{"formula": "HgZnSeTe", "sg": "C2", "xc": "HSE06 hybrid DFT", "remark": "doubtful: it includes the strain energy of another functional's geometry", "ΔH_mix relative to Hg2SeTe (I-42m) and Zn2SeTe (I-42m) [meV per atom]": 9.576}